First-principles data

palmierite-type barium orthovanadate
functional: rMGGAC
remark: doubtful: the differences between the cells may be largely numerical noise or rounding
strong-absorption onset (α = 10 μm⁻¹): 4.750 eV
R at 589 nm: 12.16 %
refractive index at 589 nm: 2.071
refractive index at 193 nm: 1.990
k at 193 nm: 0.928

monoclinic As4Se2S3 (C2/c), -3.6% uniaxial strain along [100]
functional: MGGAC
strong-absorption onset (α = 10 μm⁻¹): 2.314 eV
R at 589 nm: 30.01 %
refractive index at 589 nm: 3.377
refractive index at 193 nm: 2.102
k at 193 nm: 1.771

monoclinic Sn3GeTe4 (P2/c), +3% uniaxial strain along [001]
functional: mTASK
strong-absorption onset (α = 10 μm⁻¹): 1.012 eV
R at 589 nm: 66.70 %
refractive index at 589 nm: 5.079
k at 589 nm: 4.905
refractive index at 193 nm: 0.784
k at 193 nm: 1.364

tetragonal Tl2ZnF4 (I4/mmm), +2% biaxial strain in the (001) plane, other dimensions held
functional: HSEsol
strong-absorption onset (α = 10 μm⁻¹): 5.178 eV
R at 589 nm: 8.476 %
refractive index at 589 nm: 1.821
k at 589 nm: 0.000
refractive index at 193 nm: 2.040
k at 193 nm: 1.054

trigonal Mg5HgS4Se2 (P3m1), -4.5% biaxial strain in the (11-20) plane
functional: r2SCAN
strong-absorption onset (α = 10 μm⁻¹): 3.585 eV
R at 589 nm: 15.87 %
refractive index at 589 nm: 2.304
k at 589 nm: 0.194
refractive index at 193 nm: 2.892
k at 193 nm: 1.486

cubic Cs2RbAsF6 (Fm-3m)
functional: GW (G0W0@PBEsol)
strong-absorption onset (α = 10 μm⁻¹): 6.909 eV
R at 589 nm: 4.556 %
refractive index at 589 nm: 1.543
k at 589 nm: 0.000
refractive index at 193 nm: 1.829
k at 193 nm: 0.000

cubic Sn3P4 (P-43m), +1.6% biaxial strain in the (111) plane, other dimensions held
functional: r2SCAN
strong-absorption onset (α = 10 μm⁻¹): 1.716 eV
R at 589 nm: 39.78 %
refractive index at 589 nm: 4.104
k at 589 nm: 1.100
refractive index at 193 nm: 1.140
k at 193 nm: 2.517

orthorhombic Sr2Mg2SiGe (Pmc21), on the lattice of Ba2Mg2SiGe
functional: r2SCAN
strong-absorption onset (α = 10 μm⁻¹): 1.368 eV
R at 589 nm: 54.32 %
refractive index at 589 nm: 4.829
k at 589 nm: 2.883
refractive index at 193 nm: 0.700
k at 193 nm: 1.646

trigonal RbNiO6I (P312), at 4.5 GPa
functional: PBEsol
strong-absorption onset (α = 10 μm⁻¹): 1.618 eV
R at 589 nm: 20.77 %
refractive index at 589 nm: 2.411
k at 589 nm: 0.733
refractive index at 193 nm: 1.110
k at 193 nm: 0.306

trigonal AgCoRhF6 (P312)
functional: r2SCANh
strong-absorption onset (α = 10 μm⁻¹): 3.382 eV
R at 589 nm: 8.026 %
refractive index at 589 nm: 1.791
k at 589 nm: 0.000
refractive index at 193 nm: 1.724
k at 193 nm: 0.058

Si3GeC6 (Cm), +1.2% uniaxial strain along [100]
functional: r2SCAN
strong-absorption onset (α = 10 μm⁻¹): 3.793 eV
R at 589 nm: 23.58 %
refractive index at 589 nm: 2.887
k at 589 nm: 0.023
refractive index at 193 nm: 3.700
k at 193 nm: 1.647

tetragonal LiNbWO6 (P-421m)
functional: DD-r2SCANH
strong-absorption onset (α = 10 μm⁻¹): 5.122 eV
R at 589 nm: 14.58 %
refractive index at 589 nm: 2.235
k at 589 nm: 0.000
refractive index at 193 nm: 2.534
k at 193 nm: 1.419

hexagonal TlCuSe (P63/mmc)
functional: HSE12
strong-absorption onset (α = 10 μm⁻¹): 2.366 eV
R at 589 nm: 32.54 %
refractive index at 589 nm: 3.643
k at 589 nm: 0.209
refractive index at 193 nm: 1.837
k at 193 nm: 2.074

ScGeIO6 (P312), on the lattice of ScPbIO6
functional: r2SCAN
remark: doubtful: two programs disagree under PBEsol
strong-absorption onset (α = 10 μm⁻¹): 3.235 eV
k at 589 nm: 0.000
refractive index at 193 nm: 1.828

monoclinic InLuGe2O7 (C2/m)
functional: BEEF-vdW
strong-absorption onset (α = 10 μm⁻¹): 4.072 eV
R at 589 nm: 10.95 %
refractive index at 589 nm: 1.989
k at 589 nm: 0.000
refractive index at 193 nm: 2.076
k at 193 nm: 0.609

monoclinic Li2AgAsSeS3 (Cm)
functional: PBEsol
strong-absorption onset (α = 10 μm⁻¹): 1.622 eV
refractive index at 589 nm: 2.355
refractive index at 193 nm: 2.368
k at 193 nm: 1.847

orthorhombic Zn5CdSiO8 (Immm)
functional: r2SCAN
strong-absorption onset (α = 10 μm⁻¹): 3.810 eV
R at 589 nm: 12.49 %
refractive index at 589 nm: 2.093
k at 589 nm: 0.006
refractive index at 193 nm: 1.963
k at 193 nm: 0.697

cubic phosphorus (Pa-3)
functional: rev-vdW-DF2
strong-absorption onset (α = 10 μm⁻¹): 2.107 eV
R at 589 nm: 31.21 %
refractive index at 589 nm: 3.464
k at 589 nm: 0.464
refractive index at 193 nm: 2.776
k at 193 nm: 0.462
lab value: P (white, cubic, I-43m): refractive index 2.1463

orthorhombic HfO3 (Cmcm), +1% biaxial strain in the (010) plane, other dimensions held
functional: HSE06+D3(BJ)
strong-absorption onset (α = 10 μm⁻¹): 7.981 eV
R at 589 nm: 9.493 %
refractive index at 589 nm: 1.891
k at 589 nm: 0.000
refractive index at 193 nm: 2.180
k at 193 nm: 0.022

tetragonal In2CS (I-42d)
functional: TASK
strong-absorption onset (α = 10 μm⁻¹): 3.062 eV
R at 589 nm: 22.66 %
refractive index at 589 nm: 2.801
k at 589 nm: 0.197
refractive index at 193 nm: 2.273
k at 193 nm: 2.091

trigonal SrBi2O6 (P-31m), +3% uniaxial strain along [11-20]
functional: PBEsol
strong-absorption onset (α = 10 μm⁻¹): 2.358 eV
R at 589 nm: 20.20 %
refractive index at 589 nm: 2.579
refractive index at 193 nm: 2.441
k at 193 nm: 0.744

trigonal Zn5HgSe3Te3 (P3m1)
functional: HSE06
strong-absorption onset (α = 10 μm⁻¹): 3.178 eV
R at 589 nm: 23.37 %
refractive index at 589 nm: 2.858
k at 589 nm: 0.187
refractive index at 193 nm: 2.317
k at 193 nm: 2.111

orthorhombic InWN3 (Pmc21)
functional: HSE06
strong-absorption onset (α = 10 μm⁻¹): 2.536 eV
R at 589 nm: 35.14 %
refractive index at 589 nm: 3.903
k at 589 nm: 0.174
refractive index at 193 nm: 2.166
k at 193 nm: 1.716

rhombohedral TlIF6 (R-3m)
functional: PBEsol
strong-absorption onset (α = 10 μm⁻¹): 3.742 eV
R at 589 nm: 9.622 %
refractive index at 589 nm: 1.899
k at 589 nm: 0.000
refractive index at 193 nm: 2.054
k at 193 nm: 0.936

rhombohedral Zn3InAlSe6 (R3), +3% biaxial strain in the (0001) plane, other dimensions held
functional: r2SCAN
strong-absorption onset (α = 10 μm⁻¹): 3.114 eV
R at 589 nm: 22.00 %
refractive index at 589 nm: 2.759
k at 589 nm: 0.138
refractive index at 193 nm: 2.323
k at 193 nm: 1.993

Ag2CdSiSe4 (Pmn21)
functional: r2SCAN
strong-absorption onset (α = 10 μm⁻¹): 2.706 eV
R at 589 nm: 23.79 %
refractive index at 589 nm: 2.888
k at 589 nm: 0.203
refractive index at 193 nm: 2.094
k at 193 nm: 1.711

SrCa4MgS6 (C2/m)
functional: MS-PBEl
strong-absorption onset (α = 10 μm⁻¹): 3.965 eV
R at 589 nm: 15.34 %
refractive index at 589 nm: 2.288
k at 589 nm: 0.000
refractive index at 193 nm: 2.628
k at 193 nm: 1.326

orthorhombic C2N2O (Cmce)
functional: rVV10
strong-absorption onset (α = 10 μm⁻¹): 6.126 eV
R at 589 nm: 6.413 %
refractive index at 589 nm: 1.678
k at 589 nm: 0.000
refractive index at 193 nm: 2.601
k at 193 nm: 0.383

orthorhombic silver indium telluride (Pmc21)
functional: evGW0@r2SCAN
strong-absorption onset (α = 10 μm⁻¹): 2.045 eV
R at 589 nm: 29.28 %
refractive index at 589 nm: 3.268
k at 589 nm: 0.517
refractive index at 193 nm: 1.483
k at 193 nm: 2.046
lab value: AgInTe2 (chalcopyrite, I-42d): refractive index 3.4

hexagonal bismuth trifluoride (P63/mmc), at 2.5 GPa
functional: HSE06
strong-absorption onset (α = 10 μm⁻¹): 6.885 eV
R at 589 nm: 8.274 %
refractive index at 589 nm: 1.808
k at 589 nm: 0.000
refractive index at 193 nm: 2.354
k at 193 nm: 0.000
lab value: BiF3 (phase not stated) at ambient pressure: refractive index 1.74 (at 589 nm)

monoclinic SrSbO3 (C2/m)
functional: TASK
strong-absorption onset (α = 10 μm⁻¹): 2.513 eV
R at 589 nm: 18.74 %
refractive index at 589 nm: 2.527
k at 589 nm: 0.000
refractive index at 193 nm: 1.782
k at 193 nm: 0.532

monoclinic PbGe2Br6 (C2/m)
functional: mTASK
strong-absorption onset (α = 10 μm⁻¹): 4.247 eV
R at 589 nm: 14.51 %
refractive index at 589 nm: 2.231
k at 589 nm: 0.000
refractive index at 193 nm: 2.430
k at 193 nm: 2.026